Simulation summary

Formula & Symmetry & System & Functional & Remark & Result \\
\hline
4H-SiC & P63mc & N_i-P_Si pair, 4H polytype, charge +1, spin 1/2, on the quasi-cubic site of Si, about C1 symmetry, nucleus: Si with 1 N at 1.72 Å and 3 C at 1.84 to 1.91 Å, 2.53 Å from the atom with the most spin, mean of 2 alike & r²SCAN on HSE06 geometries & - & spin-up minus spin-down electron count in the atom's Voronoi cell 0.023 electrons \\
Zn/V co-substituted wurtzite AlN with cation-site fractions of 16.7% Zn and 8.33% V & - & unstressed, one Al36Zn8V4N48 SQS, +P to −P along the lowest unconstrained path located, 48 f.u. switched & GGA-PBEsol & not checked against measurements & switching barrier E_b 85.5 meV per formula unit \\
the aqueous conversion of [AlF2(OH)(H2O)3] (octahedral, singlet) to [AlF2(OH)(H2O)] (tetrahedral, singlet) & - & balanced by liquid water & PBE0-D3(BJ)/SMD//B3LYP-D4 with no outer waters & not checked against measurements & ΔG⦵ at 25 °C -15.0 kJ mol⁻¹ \\
AlN & P63mc & IDB* configuration of the (10-10) inversion domain boundary, ε_∥ = +2% (biaxial, in-plane, tension positive), repeat distance 30 Å & r²SCAN & not checked against measurements & calculated bandgap narrowing 0.075 eV; VBM shift relative to the perfect crystal 0.069 eV; CBM shift relative to the perfect crystal -0.006 eV \\
amorphous SiO2 containing 1.4 free OH per nm² & - & ligand transfer O* + SOCl2 → O-SOCl* + Cl*, which hands Cl to a top Si atom (originally bonded to 4 O), lateral cell area of 1.45 nm² & transition-state theory on ωB97M-V//r²SCAN+rVV10 & not checked against measurements; one patch of a glass that a learned potential made; the barrier may be largely the molecule's release from another site; the site is in a strained three-membered ring; the surface is metastable, as it has a lower form & log10 of the reaction rate per free site (s⁻¹) from the gas at 1 Torr and 150 °C -13.3; log10 of the reaction rate per free site (s⁻¹) from the gas at 1 Torr and 250 °C -10.7; log10 of the reaction rate per free site (s⁻¹) from the gas at 1 Torr and 350 °C -8.9; log10 of the first-order rate constant in s⁻¹ for reaction of the adsorbed reactant at 150 °C -9.4; log10 of the first-order rate constant in s⁻¹ for reaction of the adsorbed reactant at 250 °C -5.1; log10 of the first-order rate constant in s⁻¹ for reaction of the adsorbed reactant at 350 °C -2.2 \\
clean Ge(100)-p(2×2) with buckled dimers & - & surface Ge atom (bonded to 3 Ge, and to C of the adsorbate; 0.5 Å below the adsorbate-free surface's top heavy atom) beside intact adsorbed acetylacetone (enol), surface concentration Γ = 0.78 nm⁻² & r²SCAN ΔSCF on r²SCAN+rVV10 geometries & a 3p hole stands in for the 3d one & BE(Ge 3d5/2) relative to E_vac of the surface prior to adsorption (single-line experimental calibration) 33.73 eV; Ge 3d5/2 relative binding energy (substrate line set to zero) -0.07 eV; initial-state contribution to the Ge 3d5/2 core-level shift relative to the substrate peak -0.17 eV; final-state term of ΔE_B(Ge 3d5/2) relative to the substrate peak 0.10 eV \\
gas-phase reaction Ge(OiPr)4 + H2O → Ge(OH)(OiPr)3 + iPrOH & - & - & transition-state theory on r²SCAN-D4//PBE0-D3(BJ) & not checked against measurements; the barrier from the reactants' complex may be much higher & log10 of the pseudo-first-order rate coefficient (s⁻¹) at 200 °C under 100 Pa of the co-reactant -3.1; log10 of the pseudo-first-order rate coefficient (s⁻¹) at 300 °C under 100 Pa of the co-reactant -2.3; log10 of the pseudo-first-order rate coefficient (s⁻¹) at 400 °C under 100 Pa of the co-reactant -1.7 \\
hydroxylated monoclinic HfO2(-111) surface (2.3 terminal OH/nm², 2.3 bridging OH/nm²) & - & C atom (in C7H12HfNO; bonded to 3 H and N; one of 2 alike) of the adsorbed product of the step O-Hf(C5H5)(NMe2)2* + H2O → O-Hf(C5H5)(NMe2)(OH)* + HNMe2 (earlier: HfCp(NMe2)3 binds at O-H and loses NMe2 as HNMe2), surface concentration Γ = 0.76 nm⁻² & HSE06 ΔSCF on r²SCAN+rVV10 geometries & its lab check passed, but had no case like this; the product may have lower forms & BE(C 1s) relative to E_vac of the surface prior to adsorption (single-line experimental calibration) 290.20 eV \\
formation of [Mn(HO2)2(H2O)4] from [Mn(HO2)(H2O)5]⁺ and HO2⁻ in aqueous solution with loss of H2O & - & ligand, in any protonation state: peroxide & r²SCAN-D4/SMD//B3LYP-D4 with no outer waters & the same calculation in ωB97M-V/SMD missed its lab check; the method's mean absolute error on like measurements is 8.8 log units & log10 K_assoc at T = 25 °C 8.2 \\
Si2N2O in the amorphous state & - & one Ne atom, single-cell bottleneck in a ring containing 6 silicon, 5 nitrogen and 1 oxygen atoms, center-to-nearest-atom distance 1.92 Å in the pristine glass, closest approach 2.19 Å between Ne and O & r²SCAN+rVV10 & a learned potential made the glass & hop distance over the barrier 6.4 Å; maximum net displacement of a glass atom in the jump over the barrier 0.1 Å; single-jump E_a from the less stable side (coarser settings) 0.90 eV; migration energy E_m for that individual jump from its deeper side, computed with coarser settings 1.57 eV \\
gas-phase reaction TiH(OEt)3 → Ti(OEt)2 + EtOH & - & - & transition-state theory on PBE0-D3(BJ) & not checked against measurements; the saddle lies below the separated products; the products need a change of spin & log10 k∞ (s⁻¹) at 200 °C -12.5; log10 k∞ (s⁻¹) at 300 °C -7.9; log10 k∞ (s⁻¹) at 400 °C -4.7 \\
Si(100)-(2×1) with the dangling bond of every dimer atom saturated by one H & - & - & r²SCAN on r²SCAN+rVV10 geometries & - & electronic relative permittivity at the centre of a thin slab, normal to its plane 11.2 \\
H2_i molecule in a-In-Ga-Zn-O at an In:Ga:Zn atomic ratio of 1:3:2 & - & Fermi level at the CBM, referenced to gas-phase H2 & DD-PBE0 & a learned potential made the glass; not checked against measurements & site-to-site standard deviation of the formation energy E_f of undissociated H2 beside voids (charge 0) 0.09 eV \\
TiO2 in its rutile form & - & (001) epilayer with -1% strain along both in-plane directions, space group P42/mnm, axes as in undistorted rutile, ordered a ≤ b & DFT-LDA & the same calculation in r2SCAN+rVV10 missed its lab check; r2SCAN+rVV10 missed a lab check of how strain shifts anatase's soft mode; undoped rutile TiO2 comes out much too soft & polar soft-mode frequency ω_SM along a 144 1/cm; b-axis soft-mode frequency 144 1/cm; soft phonon frequency for polarization along c 141 1/cm; fraction of the a-axis ionic permittivity due to the soft mode 0.96; soft-mode fraction of the ionic dielectric constant along b 0.96; relative contribution of the soft mode to the lattice dielectric constant along c 1 \\
a-Si3N4 slab terminated by NH2 (4.3 nm⁻²) and NH (4.3 nm⁻²) & - & tricarbonyl(cycloheptatriene)molybdenum adsorbed on a full inhibitor layer of acetylacetone (enol) (bound by Hacac + NH2* → C5H7O2* + NH3; 3.4 per nm²), less one molecule per cell,, lateral cell area: 1.16 nm² & r²SCAN+rVV10 & one patch of a glass that a learned potential made; the slab has a lower form & nearest-neighbor distance from the molecule's O to surface H 2.41 Å; Mo height of the precursor above the pristine layer's top heavy atom 0.8 Å; net Bader charge on the adsorbed molecule -0.03 e \\
transition state for H2O + cyclo[NHSiH2NHSiH2] → NH2SiH2NHSiH2OH in the gas phase & - & singlet path; second reactant: a molecular model of a silazane ring of two Si; surface modeled: silicon nitride & ωB97X-D3(BJ) & - & modulus of the imaginary frequency ω‡ 489 1/cm; Hirshfeld charge of the first reactant fragment 0.17 e \\